DFT results

PET-MAD-S 1.6+D3(BJ) (machine-learned potential) gives zinc aluminum selenide (I$\bar{4}$2m) ((110) plane strained biaxially by +1%) an energy relative to the unstrained cell of 1.710 meV/atom and a mean in-plane stress, positive in tension of 1.115 GPa. r²SCAN+D3(BJ)-ATM gives Ruddlesden-Popper Sr2TiO4 (I4/mmm) (+2.4% shear strain between [110] and [001]) an energy relative to the unstrained cell of 1.774 meV/atom and a shear stress of 1.757 GPa. SCAN+rVV10 predicts that chalcopyrite CdGeP2 (I-42d) (+1% biaxial strain in the (001) plane) has an energy relative to the unstrained cell of 1.308 meV/atom and a mean in-plane stress, positive in tension of 0.972 GPa. DFT-r2SCAN predicts that YSc2InN4 (P4/mmm) (-1% biaxial strain in the (001) plane) has an energy relative to the unstrained cell of 3.397 meV/atom and a mean in-plane stress, positive in tension of -4.123 GPa. DFT-r2SCAN gives AlIn$_3$NP$_3$ (Cm) ([100], [010] shear strain component = +3.6%) an energy relative to the unstrained cell of 2.777 meV/atom and a shear stress of 1.160 GPa. PET-OMAD-S (machine-learned potential) predicts that copper(I) tetracyanoborate (P$\bar{4}$3m) ((111) plane strained biaxially by +2.4%) has an energy relative to the unstrained cell of 2.673 meV/atom and a mean in-plane stress, positive in tension of 1.533 GPa. PET-OMat-S (machine-learned potential) predicts that CoAuBi$_3$ (P2$_1$/m) ((001) plane strained biaxially by +1%) has an energy relative to the unstrained cell of 1.118 meV/atom and a mean in-plane stress, positive in tension of 0.698 GPa. rVV10 gives Na (Im-3m) (-0.75% biaxial strain in the (111) plane) (remark: doubtful: the k-mesh, or the interpolation on it, may be too coarse) an energy relative to the unstrained cell of 0.411 meV/atom. DFT-r2SCAN predicts that NaLiTeO$_4$ (I$\bar{4}$) (uniaxial [110] strain of +1.6%) has an energy relative to the unstrained cell of 0.273 meV/atom and a uniaxial stress, positive in tension of 0.347 GPa. HISS predicts that BaScSiF (P4/nmm) ((100) plane strained biaxially by -1.5%) has an energy relative to the unstrained cell of 3.388 meV/atom and a mean in-plane stress, positive in tension of -1.473 GPa. Stillinger-Weber (force field) gives silicon (Ia$\bar{3}$) (-2.4% biaxial strain in (001), no Poisson relaxation) an energy relative to the unstrained cell of 9.838 meV/atom and a mean in-plane stress, positive in tension of -3.963 GPa. r²SCAN+D3(BJ) predicts that gamma-indium monoselenide (R3m) (uniaxial [1$\bar{1}$00] strain of -1.5%) has an energy relative to the unstrained cell of 1.284 meV/atom and a uniaxial stress, positive in tension of -0.905 GPa.